Simulation summary

We ran r2SCAN meta-GGA on Mn$_{3}$VRh$_{4}$ (Im$\bar{3}$m) and found that its formation energy is -0.45 eV per atom.